Calculated properties

| Compound | Symmetry | Case | Method | Remark | Formation energy E_f [eV] |
|---|---|---|---|---|---|
| Hf2Zr2CN3 | R-3m | neutral N-on-C antisite, 32-atom cell, from the pure elements | PET-OMAD-S (machine-learned potential) | - | -1.84 |
| Hf3Ti2Pt3 | No. 193 | neutral vacant Ti site (Vac_{Ti}), 32-atom supercell, elemental reference states | PBEsol | - | 2.22 |
| In6GaPAs6 | No. 44 | neutral Ga on the As site (Ga_{As}) (site 4 of 6), 28-atom supercell, elemental reference states | HSE06 | doubtful: it includes the strain energy of another functional's geometry | 2.32 |
| Hf5TiC2N4 | P-3m1 | neutral Hf vacancy (site 3 of 3), 36-atom cell, from the pure elements | MACE-MPA-0 (machine-learned potential) | - | 1.83 |
| Sr3TiAl2O9 | No. 164 | neutral vacant Sr site (Vac_{Sr}) (site 1 of 2), 45-atom supercell, elemental reference states | r2SCAN | - | 10.28 |
| Sr2Pd5P2 | No. 123 | neutral vacant Pd site (Vac_{Pd}) (12-fold site), 36-atom supercell, elemental reference states | r2SCAN | - | 0.85 |
| Ba4SrAu2O8 | No. 139 | neutral vacant Ba site (Vac_{Ba}), 60-atom supercell, elemental reference states | PBEsol | - | 4.95 |
| Sc2CoNiGa10 | No. 123 | neutral Ga on the Sc site (Ga_{Sc}), 28-atom supercell, elemental reference states | PBEsol | - | 3.15 |
| Pd5CuGa6 | No. 12 | neutral vacant Pd site (Vac_{Pd}) (site 2 of 3), 36-atom supercell, elemental reference states | SevenNet-0 (machine-learned potential) | doubtful: it relaxed to a cell whose proportions differ from the given one's by over 8% | 0.94 |
| KMnCl3 | No. 2 | neutral vacant Cl site (Vac_{Cl}) (site 1 of 3), 30-atom supercell, elemental reference states | r2SCAN | doubtful: the run may have ended in a false, metastable or unconverged electronic or spin state | 4.29 |
| Tl2Fe3S4 | No. 12 | neutral vacant Fe site (Vac_{Fe}) (site 1 of 2), 36-atom supercell, elemental reference states | r2SCAN | doubtful: the cells may be in different spin or electronic states, so their differences needn't come from the stated change | -4.95 |
| La2Pd5Si2 | No. 123 | neutral vacant La site (Vac_{La}) (12-fold site), 36-atom supercell, elemental reference states | r2SCAN+SOC | doubtful: it includes the strain energy of another functional's geometry | 4.03 |
| Sc2Ir3Sn2 | No. 160 | neutral vacant Ir site (Vac_{Ir}) (site 3 of 3), 28-atom supercell, elemental reference states | SevenNet-0 (machine-learned potential) | - | 0.60 |
| Bi3SbSTe5 | No. 8 | neutral vacant Te site (Vac_{Te}) (site 5 of 5), 30-atom supercell, elemental reference states | HSE06+D3(BJ) | doubtful: it includes the strain energy of another functional's geometry | 2.39 |
| Y5Ni2As | No. 69 | neutral vacant Y site (Vac_{Y}) (3-fold site), 32-atom supercell, elemental reference states | PBEsol | - | 1.70 |
| UPTe | I4/mmm | neutral P-on-Te antisite, 30-atom cell, from the pure elements | PET-OMat-S (machine-learned potential) | - | 0.33 |
| CaBiO3 | No. 15 | neutral vacant Bi site (Vac_{Bi}) (site 1 of 2), 40-atom supercell, elemental reference states | r2SCAN+D3(BJ)-ATM | - | 5.52 |
| Sc4CdZnO8 | F-43m | neutral O vacancy (next to 1 Cd and 3 Sc), 28-atom cell, from the pure elements | r2SCAN | - | 5.19 |
| Al5NP4 | I-4 | neutral P vacancy, 30-atom cell, from the pure elements | TPSS | doubtful: it includes the strain energy of another functional's geometry | 3.79 |
| In3Ga3S8 | No. 44 | neutral vacant S site (Vac_{S}) (site 4 of 4), 28-atom supercell, elemental reference states | PET-MAD-S 1.6 (machine-learned potential) | - | 1.54 |
| Cu2Cr3SbS8 | No. 166 | neutral S self-interstitial (S_{i}), 28-atom supercell, elemental reference states | r2SCAN+rVV10 | doubtful: it includes the strain energy of another functional's geometry | 2.26 |
| VMo2TaS8 | No. 44 | neutral vacant S site (Va_{S}) (site 3 of 4), 24-atom supercell, elemental reference states | HSE06+D3(BJ) | doubtful: it includes the strain energy of another functional's geometry | 4.05 |
| Ti2VCN2 | No. 139 | neutral vacant C site (Va_{C}), 30-atom supercell, elemental reference states | r2SCAN+rVV10 | - | 0.40 |
| CaZr2Pd9 | No. 123 | neutral vacant Pd site (Vac_{Pd}) (site 3 of 4), 24-atom supercell, elemental reference states | optPBE-vdW | doubtful: it includes the strain energy of another functional's geometry | 1.87 |